DFT results

Task: estimate the DFT (PBE) result for tetragonal Ba2InO6P in P4/mmm (remark: doubtful: the gap is so narrow that the bands may be crossed or inverted).
Answer: computed band gap 0.12 eV